Computed values

formula	symmetry	functional	result
YTa2C3	P-3m1	the learned potential PET-MAD, at its own relaxed structure and not DFT's	volume in a learned potential, at its own relaxed structure 12.45 Å³ per atom; formation energy in a learned potential, at its own relaxed structures -0.626 eV per atom; energy above rivals in a learned potential, at its own relaxed structures 4 meV per atom
CeSc₄GaAl₄	R-3m	r2SCAN	density 4.06 g/cm³; energy above competing phases 77 meV/atom; cohesive energy 4.17 eV/atom; states at Fermi level 0.41 per eV per atom
CsAs₄O₆Cl	P6/mmm	an optimally tuned hybrid with spin-orbit coupling	calculated band gap 6.15 eV
LiFe₂(PO₄)₂	Cm	the removal of an element (r²SCAN+U, with a rival that only a learned potential relaxed), in part estimated by learned potentials	energy above rivals with all the Li removed -23 meV per atom; energy above rivals once emptied of Li -23 meV per atom